Computed values

## gallium mononitride, Ca–Ge complex (Ca_Ga–Ge_Ga), charge +1, spin 1/2, about C1 symmetry, nucleus: Ga with 4 N at 1.92 to 1.96 Å, 1.96 Å from the atom with the most spin, the lower in isotropic coupling's size of 2 such
r2SCAN on HSE06 geometries results
⁶⁹Ga nuclear quadrupole coupling eQV_zz/h: 18.2 MHz
net unpaired spin inside the atomic Voronoi polyhedron: -0.008 electrons

## indium gallium zinc oxide (P2/m), Ga–Li complex (Ga_Zn–Li_Zn), Ga and Zn ordered in rows, charge +1, spin 1/2, about C1 symmetry, nucleus: Ga with 4 O at 1.83 to 1.88 Å, 2.65 Å from the atom with the most spin
r2SCAN on HSE06 geometries results
⁶⁹Ga nuclear quadrupole coupling eQV_zz/h: -8.47 MHz
net unpaired spin inside the atomic Voronoi polyhedron: -0.005 electrons